Computed values

Tl$_{2}$PdBr$_{2}$Cl$_{2}$ [#65] by a constant relaxation time in r2SCAN with spin-orbit coupling → n-type Seebeck coefficient S (CRTA, n = 10²¹ cm⁻³, T = 600 K) -71 μV/K, Seebeck coefficient at 600 K and a hole concentration of 10²¹ cm⁻³ in the constant relaxation time approximation 51 μV/K
TlSbS$_{2}$ [#11] by DFT-PBE → formation energy per atom -0.33 eV atom⁻¹
Mg$_{2}$Ir$_{3}$Ge [#65] by DFT-PBEsol → λ × mean-squared phonon energy 39 meV², logarithmic average phonon frequency ω$_{log}$ 15.0 meV
RbSnBrF$_{2}$ [#11] by an independent-particle absorption spectrum (r2SCAN+rVV10, shifted to HSE06's gap) (remark: by direct transitions alone, 0.02 eV above the indirect gap) → absorption onset (α = 1 μm⁻¹) 3.94 eV